With rev-vdW-DF2//r2SCAN+rVV10, we obtain for the reaction Hf* + 2 Zn(CH3)2(g) → [2 Zn in Hf's place]* + Hf(CH3)4(g) at a top Hf atom (originally bonded to 6 O) on clean m-HfO$_{2}$($\bar{1}$11) (cell area 1.31 nm²) (remark: not checked against measurements) a reaction energy for the conversion step of 5.06 eV.
Calculations on F-doped Ru(0001) (one substitutional dopant, site 4.2 Å below the surface) with BEEF-vdW on rescaled rev-vdW-DF2 geometries (remark: the same calculation in rev-vdW-DF2 missed its lab check on pure metals) yield a F_Ru defect formation energy with chemical potentials fixed by gas-phase HF minus ½ H$_{2}$ for F and the elemental solid for Ru of 4.27 eV.
Calculations on P42/nmc-phase Hf$_{0.5}$Zr$_{0.5}$O$_{2}$ (tetragonal) (in-plane lattice fixed to the polar phase's (111) plane at -3% biaxial strain, most stable orientation of this phase, one Hf$_{16}$Zr$_{16}$O$_{64}$ special quasirandom structure) with PBEsol (remark: not checked against measurements; the tetragonal cell is distorted, and is tetragonal only on average) yield a computed energy band gap of 4.4 eV.
With RPBE//rev-vdW-DF2, we obtain for adsorbed Rh(CH$_{3}$)(CO)$_{2}$ on Al/Rh-terminated RhAl(110) (remark: the same calculation in rev-vdW-DF2 missed its lab check) a formation energy relative to Rh(s), CH$_{4}$(g), H$_{2}$O(g) and H$_{2}$(g) of 4.15 eV.